PBEsol on HSE06 geometries gives La at the Zr position next to Y at the Zr position in zircon-type ZrSiO$_{4}$ (charge 0, spin 1, about C1 symmetry, nucleus: Y with 8 O at 2.20 to 2.62 Å, part of the defect, 6.04 Å from the atom with the most spin) (remark: the defect's images may have set the spin's place) a Voronoi atomic spin population ρ of 0.000 electrons. PBEsol at r²SCAN's lattice predicts that Na at the Ga position in wurtzite GaN (charge 0, Cs but nearly C3v symmetry, local vibrational mode: the 2nd highest of 4, mainly a stretch of N-Na, in a phonon gap) (remark: its lab check passed, but had no case like this) has a harm. freq. of 455 1/cm. DFT (r2SCAN) predicts that an O atom (bonded to 4 In; 2.75 Å from the defect) at an O vacancy (charge +2; the missing O was bonded to 4 In; nearest metals In at 2.3 Å, In at 2.4 Å, In at 2.5 Å, In at 2.6 Å and Ga at 3.5 Å) in amorphous In-Ga-Zn oxide (In:Ga:Zn = 3:1:2) (remark: not checked against measurements; a learned potential made the glass; without the cell's charged background, about 0.2 eV higher per unit of positive charge; with the core hole its sign may differ) has an O 1s XPS binding energy shift (initial-state approximation) referenced to the mean of all O sites in the defect-free film of 0.22 eV and an initial-state ΔBE(O 1s) vs. the same atom without the defect of 0.39 eV. r²SCAN+rVV10 predicts that a free-standing (111) slab of cubic (Fm-3m) HfO$_{2}$ with 5 cation layers (with 2 × (O replaced by NH) on each face per 44 Å² cell) (remark: not checked against measurements; the film left that phase as it relaxed, and what it became depends on the search) has an avg. cation Bader charge, cation layer no. 1 from surface, avg. of both faces of 2.62 e, an avg. cation Bader charge, cation layer no. 2 from surface, avg. of both faces of 2.68 e and an avg. cation Bader charge, cation layer no. 3 from surface, avg. of both faces of 2.68 e. r²SCAN with half a core hole gives the mean spectrum of 8 random O atoms in non-crystalline Ga-Zn oxide of metal composition Ga:Zn = 1:2 (defect-free, quenched sample 2, 1 eV broadening, energy scale calibrated to ZnO's measured peak) (remark: not checked against measurements; a learned potential made the glass) an O K-edge XAS cross section at the maximum of the sole peak of 1.17 Mb. r²SCAN with semicore states predicts that an O atom (bonded to 3 In and 1 Zn at 2.02 to 2.23 Å) in In-Ga-Zn oxide (amorphous, 2:1:3 metal atomic ratio) (defect-free, quenched sample 7) (remark: such values missed their lab check; a learned potential made the glass) has an electric quadrupole coupling constant C_Q of the O-17 nucleus of 2.12 MHz. DFT (r2SCAN) gives GaAlAs2 (P-4m2) with Be on 3.12% of the Al sites (3.4×10²⁰ cm⁻³) (ordered alloy, periodic array of neutral dopants, at the undoped r2SCAN lattice, no spin-orbit coupling) (remark: the same calculation in HSE06 missed its lab check) an increase in the optical absorption threshold energy of 0.149 eV, a hole Drude effective mass of 0.472 m_0 and an unscreened plasma frequency of 1.00 eV. hybrid DFT (HSE06) gives Ge at the Si position next to antisite Si on the N sublattice in beta-Si$_{3}$N$_{4}$ (charge +2, spin 1/2, on the N site with 3 Si at a mean 1.74 Å, about Cs symmetry, nucleus: N with 3 Si at 1.73 to 1.74 Å, 3.32 Å from the atom with the most spin, mean of 2 alike) a local p-channel spin population (PAW-sphere projection) of 0.019 electrons. DFT (r2SCAN) gives a near-interface Ga dangling bond with three N back-bonds at SiO$_{2}$ on both polar faces of Al$_{0.25}$Ga$_{0.75}$N (0.6 Å into the Al0.25Ga0.75N from interface 1, the metal face, (0001), of Al0.25Ga0.75N against SiO2, total charge 0, reaction: among the atoms of Ga-H + H′2, a step that breaks Ga-H and H-H and forms Ga-O and H-H) (remark: one path at one site in one model; a more direct path may be much lower; the H2 is bound to the site; not checked against measurements) an energy barrier from the initial state to the transition state of 0.60 eV. LAK on r²SCAN geometries predicts that an O atom (bonded to 1 In, 1 Ga and 1 Zn; 3.17 Å from the defect) at an O vacancy (charge 0; the missing O was bonded to 1 In and 2 Ga; nearest metals Ga at 1.6 Å, Ga at 1.6 Å, In at 2.9 Å, Ga at 3.1 Å and Zn at 3.1 Å) in amorphous In-Ga-Zn oxide (In:Ga:Zn = 1:2:1) (remark: such values missed their lab check; a learned potential made the glass) has an electric quadrupole coupling constant C_Q of the O-17 nucleus of 4.98 MHz. transition-state theory with Eckart tunneling on CCSD(T)//ωB97X-D3(BJ) gives the gas-phase abstraction reaction of SiF$_{4}$ with SiCl$_{3}$ to give SiF$_{3}$ and SiCl$_{3}$F (remark: this method's rates of abstraction were about tenfold off measurements) a log10 of the high-pressure-limit rate constant (cm³ molecule⁻¹ s⁻¹) at 100 °C of -34.5, a log10 of the high-pressure-limit rate constant (cm³ molecule⁻¹ s⁻¹) at 200 °C of -30.1, a log10 of the high-pressure-limit rate constant (cm³ molecule⁻¹ s⁻¹) at 300 °C of -27.3 and a log10 of the high-pressure-limit rate constant (cm³ molecule⁻¹ s⁻¹) at 400 °C of -25.2. harmonic transition-state theory on r²SCAN+rVV10//rev-vdW-DF2 gives the reaction Co(cyclo[CCHCHCHCH])(CO)2* → Co(CO)2* + cyclo[CCHCHCHCH]* on Co/Si-terminated CoSi2(110) (remark: the same calculation in rev-vdW-DF2 missed its lab check on barriers) a log10 of the forward rate coefficient in s⁻¹ at 200 °C of 4.9, a log10 of the forward rate coefficient in s⁻¹ at 300 °C of 6.6, a log10 of the forward rate coefficient in s⁻¹ at 400 °C of 7.7 and a log10 of the reverse reaction rate per site in s⁻¹ at unit coverages and 300 °C of 7.0. hybrid DFT (HSE06) predicts that P at the Si position next to a missing Hf atom in tetragonal HfSiO$_{4}$ (I4$_{1}$/amd) (in its lowest form at each charge) (remark: not checked against measurements) has a ΔE^f (q = -1, E$_{F}$ = E$_{v}$, hydrostatic, ΔV/V$_{0}$ = -1.5%) of 66 meV, a ΔE^f (q = -1, E$_{F}$ = E$_{v}$, hydrostatic, ΔV/V$_{0}$ = +1.5%) of -125 meV, a change in defect formation energy at -2% biaxial strain in the (001) plane for charge state -1, with the Fermi level at the VBM of -32 meV, a change in defect formation energy at +2% biaxial strain in the (001) plane for charge state -1, with the Fermi level at the VBM of -336 meV, a change in defect formation energy at -1% strain under uniaxial stress along [100] for charge state -1, most favorable orientation, Fermi level at the VBM of -48 meV and a change in defect formation energy at +1% strain under uniaxial stress along [100] for charge state -1, most favorable orientation, Fermi level at the VBM of -123 meV. DFT (r2SCAN) predicts that an O atom (bonded to 3 Ga; 2.74 Å from the defect) at an O vacancy holding one H (charge -1; as H on metal; the missing O was bonded to 2 In and 2 Ga; nearest metals In at 1.8 Å, Ga at 2.0 Å, In at 2.1 Å, Ga at 2.5 Å and Ga at 3.7 Å) in non-crystalline In-Ga oxide of metal composition In:Ga = 1:2 (remark: not checked against measurements; a learned potential made the glass; metals trap two of the electrons, and in HSE06 such forms are almost never as stable as charge +1; without the cell's charged background, about 0.2 eV higher per unit of positive charge; with the core hole its sign may differ) has an O 1s XPS binding energy shift (initial-state approximation) referenced to the mean of all O sites in the defect-free film of 0.20 eV and an initial-state ΔBE(O 1s) vs. the same atom without the defect of -0.12 eV. r²SCAN+rVV10 predicts that a 4-atom Mn cluster on α-cristobalite SiO2(101) with 2.4 OSiMe3 and 2.4 OH per nm² (remark: this method missed its lab check; reactions weren't searched for, so a lower one may exist) has an energy of the surface-bond-breaking configuration relative to the lowest-energy intact configuration of -1.78 eV. r²SCAN+rVV10//rev-vdW-DF2 gives the reaction AlCpCl* → Al(Cp)* + Cl* on Al/Ru-terminated RuAl(110) (remark: this method puts whole depositions too far uphill; an adsorbate's ring lies on the surface, and has nearly left its metal; the slab's lower magnetic state isn't used) a Δ$_{r}$E for separately adsorbed species of 0.45 eV. r²SCAN+rVV10 on r²SCAN geometries predicts that an extra La atom in densified amorphous SiO2 (charge +1, mean over cells) (remark: not checked against measurements; the glass is a bond-switching model) has an activation barrier for moving 10 Å from the ground-state site of 3.14 eV. ωB97M-V/SMD//B3LYP-D4 with no outer waters gives the aqueous [WO(C$_{3}$H$_{2}$O$_{4}$)(OH)(H$_{2}$O)$_{2}$] complex (distorted octahedral, doublet, ligand bound by 2 carboxyl O; ligand, in any protonation state: malonate) a net atomic charge of tungsten from intrinsic atomic orbitals of 1.92 e, an intrinsic atomic orbital charge on the malonate ligand of -1.21 e, a net charge of the coordinated OH group in the intrinsic atomic orbital basis of -0.45 e, an IAO charge on the oxo ligand of -0.63 e, an IAO group charge averaged over the water ligands of 0.19 e and a most positive H atomic charge (IAO) of 0.456 e. harmonic transition-state theory on rev-vdW-DF2 predicts that the reaction Sc(Me-amd)3* → Sc(CH3NC(CH3)NCH2)(Me-amd)2* + H* on Al/Sc-terminated Al3Sc(111) precovered with 2.5 CH3CH(CH2)CH3 per nm² (2.03 nm² cell, Me-amd: N,N'-dimethylacetamidinate) (remark: this method missed its lab check on clean surfaces' barriers; may be too fast, as any rise to the separated fragments isn't counted) has a log10 of the forward rate coefficient in s⁻¹ at 200 °C of 5.3, a log10 of the forward rate coefficient in s⁻¹ at 300 °C of 6.7, a log10 of the forward rate coefficient in s⁻¹ at 400 °C of 7.7 and a decadic logarithm of the reactive sticking coefficient at 300 °C in the absence of blocking by the layer of -2.2. HISS predicts that a •N≡Ga3 dangling bond with an added F, near the interface of SiO$_{2}$ on polar-face GaN (1.1 Å into the GaN from interface 2, the N face, (000-1), of GaN against SiO2) (remark: one site in one model; a metastable level in HSE06; a lower structure may be missing; a nearby site is lower; a lower state of another sort isn't counted; the carrier is trapped on other atoms nearby; the same calculation in HSE06 missed its lab check) has a Fermi level position above the GaN VBM where the stable charge state changes between +1 and 0 of 0.66 eV. DFT (PBEsol) gives the band of the rock of CH2 bonded to C and N (mixed with the rock of CH3 bonded to C; the higher in wavenumber of 2 such; one mode per cell) at the reacting site before the step O-SiH2(NEt2)* + H2O → O-SiH2(OH)* + HNEt2 (earlier: SiH2(NEt2)2 binds at O-H and loses NEt2 as HNEt2) on a-InGaZnO$_{4}$ (6.9 OH/nm²) (1.2 nm² cell) (remark: not checked against measurements; one small patch, and a learned potential made the glass; rough, from few k-points) an IR intensity per cell summed over both in-plane directions of 89 km/mol. RPBE//rev-vdW-DF2 predicts that the reaction Rh(hfac)(CO)2* → Rh(CO)2* + hfac* on Rh(211) precovered with 1.1 hfac per nm² (1.78 nm² cell, hfac: hexafluoroacetylacetonate) (remark: DFT didn't follow the whole path; the reactant is unbound in this method, so this means little) has a barrier height from the adsorbed reactant to the transition state of 0.42 eV. LAK on r²SCAN geometries gives Zn2SnO4 (P4122) with Sb on 6.25% of the Sn sites (7.7×10²⁰ cm⁻³) (periodic array of neutral dopants, at the undoped r2SCAN lattice, no spin-orbit coupling) (remark: the same calculation in HSE06 missed its lab check) a shift of the absorption onset to higher energy on filling the rigid bands of the undoped host with as many electrons of 0.942 eV, an optical effective mass for the same electron doping modeled by a rigid Fermi-level shift in the undoped host of 0.400 m_0 and a rigid-band unscreened plasma energy of the pristine host at equal electron density of 1.63 eV. DFT (r2SCAN) predicts that tetragonal ZrAl$_{3}$ (I4/mmm) (D023 structure, in tension along [001], other stresses relaxed) has a lowest normal-mode frequency of a small supercell at tensile strain ε = 10% (centre-of-mass translations omitted, negative for an unstable mode) of 2.15 THz and a lowest normal-mode frequency of a small supercell at tensile strain ε = 12.5% (centre-of-mass translations omitted, negative for an unstable mode) of 1.53 THz.